{"compound": "HfSn7B4N4", "space_group": "Cm, No. 8", "method": "r²SCAN", "remark": "doubtful: it includes the strain energy of another functional's geometry", "alloy formation enthalpy from the Cmcm parent compounds Hf2BN and Sn2BN [meV per atom]": -40.55}